First-principles data

| Crystal | Symmetry | observed | Method | Remark | Formation energy [eV/atom] |
|---|---|---|---|---|---|
| Ca1 In1 Mg1 Sc1 | F-43m | - | LDA | - | -0.32 |
| Ag2 Al1 B1 S4 | I-4 | - | MACE-MPA-0 (machine-learned potential) | - | -0.49 |
| ZrHf2CuN | P4/mmm | - | PBEsol | - | -0.76 |
| In1 O2 Rb1 | R-3m | - | LDA | doubtful: it includes the strain energy of another functional's geometry | -1.82 |
| Ac1 Cs2 La1 Se4 | P2/m | - | rev-vdW-DF2 | - | -1.84 |
| C1 Ti1 V1 | P4/nmm | - | r2SCAN | - | -0.68 |
| chalcopyrite BeSiN2 | - | - | LDA | - | -1.58 |
| Al4 As1 Ga2 Sb5 | P3m1 | - | PBEsol | - | -0.15 |
| Li2O | P42/mnm | Li2O (fluorite type, Fm-3m): formation enthalpy = -142.4 kcal/mol (298 K) | N12 | - | -1.69 |
| Ga2 Ni1 Se4 | P-42m | - | PBEsol | - | -0.39 |
| Mn2 Se4 Si1 | Cmmm | - | MACE-MPA-0 (machine-learned potential) | - | -0.40 |
| Ag2 Zr1 | I4/mmm | - | r2SCAN | - | -0.04 |
| In5 N1 Sb4 | I-4 | - | PBEsol | - | 0.02 |
| Hf1 N3 Y2 | I4/mmm | - | PBEsol | - | -1.86 |
| B1 Co2 | I4/mcm | - | HSE06 | - | -0.11 |
| HfPdSi | C2/m | - | SOGGA | - | -0.99 |